First-principles data

[ωB97M-V/SMD//B3LYP-D4] the aqueous cleavage of the Si-H bond of Si-H on the dimer of a nine-atom cage cut from Si(100) and capped with H (a cluster model of silicon) by F⁻, 3 further explicit waters, etchant at 1 mol/L, associative path (remark: this method missed its lab check; B3LYP-D4 and ωB97M-V disagree, so the saddle may be misplaced; a lower path may exist): gas-phase electronic term ΔE‡_gas of the Gibbs energy of activation at 25 °C = 16.8 kJ/mol, ΔΔG‡_solv (continuum model, 25 °C) = 65.8 kJ/mol, zero-point component ΔE_ZPE of the Gibbs activation energy at 25 °C = -1.4 kJ/mol, thermal enthalpy contribution to the Gibbs free energy of activation at 25 °C = -6.5 kJ/mol, entropy correction (-TΔS) to the Gibbs activation energy at 25 °C = 71.8 kJ/mol
[ωB97M-V/SMD//B3LYP-D4] Si–Si bond scission in Si(OH)3-SiH3 (Si cluster model) by aqueous F⁻ in the presence of NH4⁺, 3 further explicit waters, etchant at 1 mol/L, its parts already together, associative path (remark: this method missed its lab check): gas-phase electronic term ΔE‡_gas of the Gibbs energy of activation at 25 °C = -31.5 kJ/mol, ΔΔG‡_solv (continuum model, 25 °C) = 21.0 kJ/mol, zero-point component ΔE_ZPE of the Gibbs activation energy at 25 °C = 7.8 kJ/mol, thermal enthalpy contribution to the Gibbs free energy of activation at 25 °C = -0.3 kJ/mol, entropy correction (-TΔS) to the Gibbs activation energy at 25 °C = 54.7 kJ/mol
[ωB97M-V/SMD//B3LYP-D4] aqueous oxidation of the Si-Si bond of SiH-Si across the dimer of a nine-atom cage cut from Si(100) and capped with H (a cluster model of silicon) by HO2⁻, 3 further explicit waters, etchant at 1 mol/L, multistep oxidation (remark: this method missed its lab check): gas-phase electronic term ΔE‡_gas of the Gibbs energy of activation at 25 °C = -107.8 kJ/mol, ΔΔG‡_solv (continuum model, 25 °C) = 93.4 kJ/mol, zero-point component ΔE_ZPE of the Gibbs activation energy at 25 °C = 3.8 kJ/mol, thermal enthalpy contribution to the Gibbs free energy of activation at 25 °C = 1.9 kJ/mol, entropy correction (-TΔS) to the Gibbs activation energy at 25 °C = 51.9 kJ/mol
[ωB97M-V/SMD//B3LYP-D4] reaction in which water breaks the Si-H bond of aqueous SiF3-H, 3 further explicit waters, in pure water, associative path (remark: this method missed its lab check): gas-phase electronic term ΔE‡_gas of the Gibbs energy of activation at 25 °C = 93.1 kJ/mol, ΔΔG‡_solv (continuum model, 25 °C) = -67.7 kJ/mol, zero-point component ΔE_ZPE of the Gibbs activation energy at 25 °C = -2.5 kJ/mol, thermal enthalpy contribution to the Gibbs free energy of activation at 25 °C = -1.0 kJ/mol, entropy correction (-TΔS) to the Gibbs activation energy at 25 °C = 42.4 kJ/mol